crystal	symmetry	case	method	remark	calculated absorber energy bandgap (E<sub>g</sub>) in the photodiode [eV]
In<sub>3</sub>As<sub>2</sub>P	Imm2, orthorhombic	wavelength: 850, thickness: 1500, diameter: 30, bias: 3, gap: HSE06, bands: hse06	HSE06, with r2SCAN's spin-orbit correction	-	0.65
Pd3P4S2	Pbca	wavelength: 630, thickness: 500, diameter: 5, bias: 0, gap: HSE06, bands: semilocal	HSE06, with r2SCAN's spin-orbit correction	-	1.51
CdZnGe<sub>2</sub>As<sub>4</sub>	I-4, tetragonal	wavelength: 850, thickness: 800, diameter: 10, bias: 2.8, gap: HSE06, bands: hse06	HSE06, with r2SCAN's spin-orbit correction	-	0.72
chalcopyrite MgSnP<sub>2</sub>	-	wavelength: 470, thickness: 500, diameter: 20, bias: 1.2, gap: HSE06, bands: semilocal, shift: -0.2	HSE06, with r2SCAN's spin-orbit correction and a shift set by hand	with an input set by hand	1.89
CaGa<sub>2</sub>Ge<sub>2</sub>As<sub>2</sub>	R-3m, rhombohedral	wavelength: 850, thickness: 1000, diameter: 20, bias: 1, gap: HSE06, bands: hse06	HSE06, with r2SCAN's spin-orbit correction	-	0.55
Li3AuCdAlAs3	C2221	wavelength: 780, thickness: 2500, diameter: 30, bias: 5, gap: HSE06, bands: semilocal	HSE06, with r2SCAN's spin-orbit correction	-	0.74
PbGa<sub>2</sub>O<sub>5</sub>	P2<sub>1</sub>/c, monoclinic	wavelength: 355, thickness: 2000, diameter: 80, bias: 5, gap: HSE06, bands: semilocal	HSE06, with r2SCAN's spin-orbit correction	-	2.29
K<sub>2</sub>Sn<sub>2</sub>O<sub>3</sub>	Pmmn, orthorhombic	-	HSE06, with r2SCAN's spin-orbit correction	-	1.67
CuBS<sub>2</sub>	Pna2<sub>1</sub>, orthorhombic	wavelength: 355, thickness: 2000, diameter: 80, bias: 5, gap: HSE06, bands: semilocal	HSE06, without spin-orbit coupling	-	3.30
CaMgAl4C4	P-3m1	wavelength: 405, thickness: 400, diameter: 20, bias: 0.8, gap: HSE06, bands: semilocal, shift: 0.2	HSE06, with a shift set by hand	with an input set by hand	1.86
Y<sub>2</sub>TeO<sub>6</sub>	P321, trigonal	wavelength: 193, thickness: 1000, diameter: 30, bias: 2, gap: HSE06, bands: semilocal	HSE06, with r2SCAN's spin-orbit correction	-	5.20
cadmoindite (cadmium indium sulfide)	-	wavelength: 355, thickness: 2000, diameter: 50, bias: 3, gap: HSE06, bands: semilocal	HSE06, with r2SCAN's spin-orbit correction	-	2.24